Task: estimate the r²SCAN+rVV10 result for Mg3OSi in P4/mbm, tetragonal.
Answer: shear elastic modulus 70 GPa and Young's modulus 165 GPa